formula, symmetry, method, result
IrRuVMg, F4̄3m, r2SCAN meta-GGA, ωp 1.67 eV; rms Fermi velocity ⟨v_F²⟩^(1/2) 3.98 ×10⁵ m/s; product of electrical resistivity ρ and carrier mean free path λ 76.1 ×10⁻¹⁶ Ω m²
Fe₅MoTa₆, Cmmm, r2SCAN meta-GGA, ωp 3.50 eV; rms Fermi velocity ⟨v_F²⟩^(1/2) 3.20 ×10⁵ m/s; product of electrical resistivity ρ and carrier mean free path λ 14.1 ×10⁻¹⁶ Ω m²; smallest intraband plasma frequency 3.16 eV; max. plasma freq. 3.76 eV; electrical resistivity times electron mean free path (ρ·λ) for transport along the best axis 12.6 ×10⁻¹⁶ Ω m²
Al₈LaSr₃, P3m1, r2SCAN meta-GGA, ωp 3.73 eV; rms Fermi velocity ⟨v_F²⟩^(1/2) 4.96 ×10⁵ m/s; product of electrical resistivity ρ and carrier mean free path λ 18.8 ×10⁻¹⁶ Ω m²; smallest intraband plasma frequency 3.60 eV; max. plasma freq. 3.80 eV; electrical resistivity times electron mean free path (ρ·λ) for transport along the best axis 18.1 ×10⁻¹⁶ Ω m²
NiSbAs, Pmn2₁, r2SCAN meta-GGA, ωp 4.28 eV; rms Fermi velocity ⟨v_F²⟩^(1/2) 5.36 ×10⁵ m/s; product of electrical resistivity ρ and carrier mean free path λ 15.7 ×10⁻¹⁶ Ω m²; smallest intraband plasma frequency 3.77 eV; max. plasma freq. 4.88 eV; electrical resistivity times electron mean free path (ρ·λ) for transport along the best axis 13.1 ×10⁻¹⁶ Ω m²
GaPtPd₆, P4/mmm, r2SCAN meta-GGA, ωp 4.53 eV; rms Fermi velocity ⟨v_F²⟩^(1/2) 3.44 ×10⁵ m/s; product of electrical resistivity ρ and carrier mean free path λ 10.1 ×10⁻¹⁶ Ω m²; smallest intraband plasma frequency 3.73 eV; max. plasma freq. 4.88 eV; electrical resistivity times electron mean free path (ρ·λ) for transport along the best axis 9.13 ×10⁻¹⁶ Ω m²
Pd₄Sb, I4/m, r2SCAN meta-GGA, ωp 5.80 eV; rms Fermi velocity ⟨v_F²⟩^(1/2) 6.68 ×10⁵ m/s; product of electrical resistivity ρ and carrier mean free path λ 10.2 ×10⁻¹⁶ Ω m²; smallest intraband plasma frequency 5.64 eV; max. plasma freq. 5.88 eV; electrical resistivity times electron mean free path (ρ·λ) for transport along the best axis 9.69 ×10⁻¹⁶ Ω m²
AlNi₆Sb, P4/mmm, r2SCAN meta-GGA, ωp 1.71 eV; rms Fermi velocity ⟨v_F²⟩^(1/2) 1.35 ×10⁵ m/s; product of electrical resistivity ρ and carrier mean free path λ 28.4 ×10⁻¹⁶ Ω m²; smallest intraband plasma frequency 1.21 eV; max. plasma freq. 1.92 eV; electrical resistivity times electron mean free path (ρ·λ) for transport along the best axis 23.4 ×10⁻¹⁶ Ω m²
Ga₂Pd₉Hf, P4/mmm, r2SCAN meta-GGA, ωp 3.47 eV; rms Fermi velocity ⟨v_F²⟩^(1/2) 3.48 ×10⁵ m/s; product of electrical resistivity ρ and carrier mean free path λ 16.9 ×10⁻¹⁶ Ω m²; smallest intraband plasma frequency 2.93 eV; max. plasma freq. 3.71 eV; electrical resistivity times electron mean free path (ρ·λ) for transport along the best axis 16.1 ×10⁻¹⁶ Ω m²